Computed values

Task: estimate the r2SCAN result for In3B2As5 [Imm2].
Answer: ρ_calc 5.677 g/cc, average nearest-neighbor distance 2.272 Å, unit-cell parameter a 3.869 Å, b-axis length 19.40 Å, c 5.774 Å and average nearest-neighbor distance around In (CN = 4) 2.611 Å